With HSE06, we obtain for a sodium-on-indium substitution (Na_{In}) in cubic indium oxide (charge -1, spin 1/2, on the In site with 6 O at a mean 2.18 Å, about C1 symmetry, nucleus: Na with 6 O at 2.29 to 2.48 Å, part of the defect, 2.48 Å from the atom with the most spin) (remark: this charge is never the stable one; the isotropic part lacks core polarization) a principal ²³Na hyperfine value (smallest in size) of -0.03 MHz, a principal ²³Na hyperfine value (middle in size) of -5.21 MHz and a principal ²³Na hyperfine value (largest in size) of -5.27 MHz.